Calculations on AuCuSn2 in Pnnm with WC yield a D(E) averaged from about 0.2 eV below to about 0.2 eV above EF of 0.325 states/eV per atom. Calculations on ScTiBiAlO6 in R3 with LDA yield a D(E) averaged from about 0.2 eV below to about 0.2 eV above EF of 0.394 states/eV per atom and a largest atomic spin magnetic moment of 0.000 μ_B. With vdW-DF-cx, we obtain for Li₂PbSn in P4/mmm, tetragonal (uniaxial ε_[110] = +3%, ε⊥ = 0) (remark: doubtful: the k-mesh, or the interpolation on it, may be too coarse) a D(E) averaged from about 0.2 eV below to about 0.2 eV above EF of 0.393 states/eV per atom and an average Fermi velocity of 9.986 10⁵ m/s. Calculations on MoReS₄ in P6̄m2, hexagonal with LDA yield a D(E) averaged from about 0.2 eV below to about 0.2 eV above EF of 0.565 states/eV per atom. With rVV10, we obtain for Ni2Ge in P63/mmc (at 5 GPa) a D(E) averaged from about 0.2 eV below to about 0.2 eV above EF of 0.591 states/eV per atom. With PBEsol, we obtain for CoNiSi4 in R-3m (+1.5% uniaxial strain along [0001], other dimensions held) a D(E) averaged from about 0.2 eV below to about 0.2 eV above EF of 0.185 states/eV per atom, an E_strain of 2.865 meV per atom and a σ_uniaxial (tensile > 0) of 4.861 GPa. With PBEsol, we obtain for In2PSb in R3m (at 4 GPa) (remark: doubtful) a D(E) averaged from about 0.2 eV below to about 0.2 eV above EF of 0.055 states/eV per atom. Calculations on La₃InSi in Pm3̄m, cubic with PBEsol yield a D(E) averaged from about 0.2 eV below to about 0.2 eV above EF of 1.103 states/eV per atom, a Hill-averaged shear modulus GH of 22.70 GPa, a modulus of elasticity (Hill average) of 57.44 GPa, a second-order elastic constant C11 of 99.75 GPa, a second-order elastic constant C12 of 11.30 GPa and a second-order elastic constant C44 of 14.02 GPa. Calculations on Hf₃TiN₄ in R3̄m, rhombohedral (+3% biaxial strain in (0001), no Poisson relaxation) with r²SCAN yield a D(E) averaged from about 0.2 eV below to about 0.2 eV above EF of 0.334 states/eV per atom, an E_strain of 36.81 meV per atom and an avg. in-plane stress (+ = tension) of 17.11 GPa. Calculations on LaPdCu₄ in R3m, rhombohedral (at 3 GPa) with PBEsol yield a D(E) averaged from about 0.2 eV below to about 0.2 eV above EF of 0.498 states/eV per atom. Calculations on LaCoO2S in Pmm2 with LDA+U yield a D(E) averaged from about 0.2 eV below to about 0.2 eV above EF of 0.244 states/eV per atom, a spin polarization near the Fermi level of 46.39 % and a largest atomic spin magnetic moment of 1.917 μ_B. With r²SCAN+SOC, we obtain for TiMoRu₂ in P4/mmm, tetragonal a D(E) averaged from about 0.2 eV below to about 0.2 eV above EF of 0.686 states/eV per atom and an average Fermi velocity of 4.668 10⁵ m/s.